Simulation summary

r2SCAN+rVV10 run on antimony cluster (n = 4) on a bare RuAl(110) substrate, adsorbed without reacting with the surface (remark: this method missed its lab check; the program warned about an electronic state; the slab's magnetism may be an artefact) finished: energy of the heaped or upright form relative to the flat-lying form = 2.56 eV
r2SCAN+rVV10 run on a 6-atom Mn cluster on bare Si(100), with buckled dimers (p(2×2)), unreacted with the surface (remark: this method missed its lab check; an atom lies within the surface; the program warned about an electronic state; the flat form isn't level) finished: energy of the heaped or upright form relative to the flat-lying form = 0.92 eV
HSE06+D3(BJ)//r2SCAN+rVV10 run on Sb4 adsorbed on single-layer 1T-HfS2, adsorbed without reacting with the surface (remark: the same calculation in r2SCAN+rVV10 missed its lab check; the flat form isn't level) finished: energy of the heaped or upright form relative to the flat-lying form = -1.57 eV
rev-vdW-DF2 run on a 5-atom In cluster on monolayer 1T-PtSe2, unreacted with the surface (remark: the same calculation in r2SCAN+rVV10 missed its lab check) finished: energy of the heaped or upright form relative to the flat-lying form = 0.47 eV
PBEsol run on a 4-atom Al cluster on monolayer MoTe2, unreacted with the surface (remark: the same calculation in r2SCAN+rVV10 missed its lab check) finished: energy of the heaped or upright form relative to the flat-lying form = 0.43 eV
HSE06+D3(BJ)//r2SCAN+rVV10 run on 2-atom nickel cluster supported on β-Si3N4(10-10) bearing 4.5 NH2 and 4.5 NH per square nanometre, adsorbed without reacting with the surface (remark: the same calculation in r2SCAN+rVV10 missed its lab check; may include a change of the surface itself; an atom lies within the surface; a lower flat form between the capping groups may have been missed; rests on an intact structure that is metastable against reacting with the surface) finished: energy of the heaped or upright form relative to the flat-lying form = 0.09 eV
r2SCAN+rVV10 run on 3-atom Ru cluster on α-cristobalite SiO2(101) with 4.9 Cl per 100 Å², adsorbed without reacting with the surface (remark: this method missed its lab check; rests on an intact structure that is metastable against reacting with the surface) finished: energy of the heaped or upright form relative to the flat-lying form = 0.01 eV
r2SCAN+rVV10 run on 4-atom Zn cluster on the Cu(100) surface, adsorbed without reacting with the surface (remark: this method missed its lab check; a larger cell may hold a lower, longer shape) finished: energy of the heaped or upright form relative to the flat-lying form = 1.20 eV
rev-vdW-DF2 run on Fe3 cluster on defective freestanding 1L-MoS2, with 1 of every 16 top-face S atoms missing, adsorbed without reacting with the surface (remark: the same calculation in r2SCAN+rVV10 missed its lab check; rests on an intact structure that is metastable against reacting with the surface) finished: energy of the heaped or upright form relative to the flat-lying form = 0.64 eV
r2SCAN+rVV10 run on Ag_n (n = 5) on O-precovered W(110) (½ ML O in threefold hollows, 2×1 periodicity), adsorbed without reacting with the surface (remark: this method missed its lab check; a larger cell may hold a lower, longer shape; the flat form isn't level) finished: energy of the heaped or upright form relative to the flat-lying form = -0.04 eV
RPBE run on a 4-atom Sb cluster on bare ZrN(100), unreacted with the surface (remark: the same calculation in r2SCAN+rVV10 missed its lab check; the program warned about an electronic state) finished: energy of the heaped or upright form relative to the flat-lying form = 0.82 eV
PBEsol run on a 6-atom Nb cluster on Ir(111), unreacted with the surface (remark: the same calculation in r2SCAN+rVV10 missed its lab check) finished: energy of the heaped or upright form relative to the flat-lying form = 1.09 eV
r2SCAN+rVV10 run on supported Ir_5 cluster on bare m-WO3(001), adsorbed without reacting with the surface (remark: this method missed its lab check; the flat form isn't level) finished: energy of the heaped or upright form relative to the flat-lying form = -1.16 eV
RPBE run on 2-atom zinc cluster on the bare (001) face of β-Mo2N, adsorbed without reacting with the surface (remark: the same calculation in r2SCAN+rVV10 missed its lab check) finished: energy of the heaped or upright form relative to the flat-lying form = 0.27 eV
HSE06+D3(BJ)//r2SCAN+rVV10 run on Ta_2 cluster on monolayer MoSe2, adsorbed without reacting with the surface (remark: the same calculation in r2SCAN+rVV10 missed its lab check; rests on an intact structure that is metastable against reacting with the surface; the flat form isn't level) finished: energy of the heaped or upright form relative to the flat-lying form = 1.29 eV
r2SCAN+rVV10 run on supported 6-atom Pt cluster on hydroxylated m-HfO2(-111) bearing 2.3 terminal and 2.3 bridging OH groups per square nanometre, adsorbed without reacting with the surface (remark: this method missed its lab check; rests on an intact structure that is metastable against reacting with the surface; the flat form isn't level) finished: energy of the heaped or upright form relative to the flat-lying form = -0.69 eV